Simulation summary

Ba<sub>3</sub>SiS (Imma, No. 74) by r2SCAN => hole effective mass (harmonic mean over directions) 0.716 m₀, polycrystalline shear modulus in the Voigt-Reuss-Hill approximation 10.57 GPa, E<sub>Hill</sub> 28.20 GPa, ν<sub>VRH</sub> 0.334, longitudinal sound velocity v<sub>l</sub> (polycrystalline) 3.309 km/s
CaTlO<sub>6</sub>I (P312, No. 149) by PBEsol (remark: doubtful) => hole effective mass (harmonic mean over directions) 3.655 m₀
Cd<sub>2</sub>Hg<sub>2</sub>Zn<sub>4</sub>SeS<sub>7</sub> (Pm, No. 6), under +1.5% shear between [010] and [001] by r2SCAN => hole effective mass (harmonic mean over directions) 0.355 m₀, strain energy 0.278 meV per atom, shearing stress 0.255 GPa
Ag<sub>2</sub>SbInTe<sub>4</sub> (C2, No. 5) by HLE16 (remark: doubtful) => hole effective mass (harmonic mean over directions) 1.112 m₀
C<sub>11</sub>H<sub>7</sub>N (P2<sub>1</sub>, No. 4), +1.5% isotropic strain within the (001) plane by r2SCAN+D3(BJ) => hole effective mass (harmonic mean over directions) 2.859 m₀
Ba2SrS3 (P-3m1) by r2SCAN+D3(BJ) => hole effective mass (harmonic mean over directions) 0.589 m₀
HfAl<sub>2</sub>F<sub>8</sub> (C2/m, No. 12), +1% isotropic strain within the (010) plane by PBEsol => hole effective mass (harmonic mean over directions) 1.851 m₀, strain energy 0.960 meV per atom, ⟨σ<sub>∥</sub>⟩ (tension positive) 1.556 GPa
MgC2 (P42/mnm), +1.5% biaxial strain in the (110) plane by vdW-DF-C09 => hole effective mass (harmonic mean over directions) 1.481 m₀
PbTiAs<sub>2</sub>O<sub>8</sub> (C2/m, No. 12) by SCAN (remark: doubtful) => hole effective mass (harmonic mean over directions) 1.210 m₀
SrTiV2O8 (C2/m) by LDA => hole effective mass (harmonic mean over directions) 2.144 m₀
C2HgN2 (I-42d), +3% shear strain between [110] and [001] by EV93 => hole effective mass (harmonic mean over directions) 2.612 m₀
BaTl<sub>2</sub>Se<sub>2</sub>O<sub>8</sub> (R-3m, No. 166) by LDA (remark: doubtful) => hole effective mass (harmonic mean over directions) 2.522 m₀
lithium uranate (I4/mmm, No. 139) by PBEsol => hole effective mass (harmonic mean over directions) 3.460 m₀
Li<sub>10</sub>Zn<sub>4</sub>O<sub>9</sub> (P4<sub>2</sub>/nmc, No. 137), +1.5% (001) biaxial strain, out-of-plane dimension fixed by PBEsol => hole effective mass (harmonic mean over directions) 1.718 m₀, strain energy 3.065 meV per atom, ⟨σ<sub>∥</sub>⟩ (tension positive) 3.380 GPa
Au<sub>2</sub>SiSe<sub>3</sub> (Cmc2<sub>1</sub>, No. 36) by PBEsol => hole effective mass (harmonic mean over directions) 0.743 m₀
Ba3V2O8 (R-3m) by r2SCAN => hole effective mass (harmonic mean over directions) 2.293 m₀
BaCdAsF (P4/nmm, No. 129), under uniaxial strain of +0.75% in the [001] direction by LDA => hole effective mass (harmonic mean over directions) 0.335 m₀, strain energy 0.181 meV per atom, stress along the uniaxial loading direction (positive for tension) 0.348 GPa
moissanite-6H (silicon carbide) by SCAN => hole effective mass (harmonic mean over directions) 0.598 m₀, median optical transition energy E<sub>med</sub> 8.026 eV; vs experimental value: hole mass = 1 m_e (6H)
Zn2HgS2Te (I-4m2) by r2SCAN => hole effective mass (harmonic mean over directions) 0.215 m₀
Ca<sub>4</sub>Zn<sub>2</sub>N<sub>2</sub>AsP (Pm, No. 6) by r2SCAN => hole effective mass (harmonic mean over directions) 0.275 m₀
LuBiO<sub>3</sub> (R3c, No. 161) by PBEsol (remark: doubtful) => hole effective mass (harmonic mean over directions) 2.425 m₀
MgCd<sub>3</sub>STe<sub>3</sub> (R3m, No. 160) by rMGGAC => hole effective mass (harmonic mean over directions) 0.372 m₀
CsAu<sub>2</sub>Br<sub>3</sub> (Cmcm, No. 63) by rSCAN => hole effective mass (harmonic mean over directions) 0.930 m₀
Li<sub>4</sub>Sr<sub>4</sub>As<sub>3</sub>P (Pm, No. 6) by PBEsol => hole effective mass (harmonic mean over directions) 0.300 m₀
GaSbSe (Cm, No. 8) by GLLB-SC (remark: doubtful) => hole effective mass (harmonic mean over directions) 0.436 m₀
Mg<sub>4</sub>SnTe<sub>4</sub>Se (Cm, No. 8) by r2SCAN => hole effective mass (harmonic mean over directions) 1.152 m₀
SnSiGeO<sub>6</sub> (P1, No. 1), +2.4% (010) biaxial strain, out-of-plane dimension fixed by PBEsol (remark: doubtful) => hole effective mass (harmonic mean over directions) 4.540 m₀
PF3 (P63), at 4 GPa by r2SCAN+D3(BJ) (remark: doubtful) => hole effective mass (harmonic mean over directions) 5.582 m₀
YGe<sub>2</sub>TaO<sub>8</sub> (I-4m2, No. 119), under uniaxial strain of +4.5% in the [001] direction by PBEsol (remark: doubtful) => hole effective mass (harmonic mean over directions) 0.900 m₀
cubic BZO, -2% isotropic strain within the (110) plane by TM => hole effective mass (harmonic mean over directions) 1.278 m₀, strain energy 12.96 meV per atom, ⟨σ<sub>∥</sub>⟩ (tension positive) -6.944 GPa
MnGeF<sub>4</sub> (C2/c, No. 15) by PBEsol => hole effective mass (harmonic mean over directions) 2.743 m₀, highest spin moment of any atom 4.312 μB
Tl<sub>2</sub>SeCl<sub>4</sub>Br<sub>2</sub> (I4/mmm, No. 139) by PBEsol => hole effective mass (harmonic mean over directions) 1.268 m₀